formula  space group  system  theory  remark  result
MgSc2O4  Fd-3m  -  r²SCAN  -  ρ 3.539 g cm⁻³; average nearest-neighbor distance ⟨d_NN⟩ 2.052 Å; unit-cell parameter a 8.746 Å; average distance from the Mg site to its 4 nearest neighbors 2.027 Å
Cs2MgSnCl6  No. 225  -  PET-MAD-S 1.6 (machine-learned potential)  without LO-TO splitting  top zone-centre optical mode 269 cm⁻¹
BaSrAg  No. 107  -  HSE06  -  near-Fermi-level density of states (DOS, window half-width ≈ 0.2 eV) 0.927 states/eV per atom; G_H 8.92 GPa; VRH Young's modulus 22.55 GPa; single-crystal elastic constant C11 30.78 GPa; single-crystal elastic constant C12 9.50 GPa; single-crystal elastic constant C13 8.56 GPa
BaMoF6  R-3  -  PET-OMat-S (machine-learned potential)  doubtful  volume 24.5 Å³/atom
Al2NP  No. 8  under uniaxial strain of -3% in the [100] direction  PBEsol on HSE06 bands + SOC  -  electron mobility averaged over all directions at 300 K 484.6 cm²/Vs; electron mobility μ_e in the loading direction at T = 300 K 364.9 cm²/Vs; average μ_e perpendicular to the stress direction at T = 300 K 544.4 cm²/Vs; Tr(μ_h)/3 at T = 300 K 100.6 cm²/Vs; hole mobility along the stress direction at 300 K 48.36 cm²/Vs; average μ_h normal to the stress axis at 300 K 126.7 cm²/Vs
ScWO4  Cmmm  on the lattice of DyWO4  PET-OMat-S (machine-learned potential)  without LO-TO splitting  top zone-centre optical mode 674 cm⁻¹
ordered Hg0.2Zn0.8Te  No. 160  under uniaxial strain of +1.5% in the [1-100] direction  Stillinger-Weber (force field)  -  energy difference ΔE with respect to the unstrained lattice 1.157 meV/atom; uniaxial tensile stress (negative in compression) 0.860 GPa
SrAgSn  No. 194  -  PBEsol  -  volume 26.6 Å³/atom